Within optB88-vdW, HfZrSb [C2/c] (remark: doubtful: it includes the strain energy of another functional's geometry) is found to have an energy of mixing from Zr2Sb and Hf2Sb in the I4/mmm structure of -0.243 meV/atom.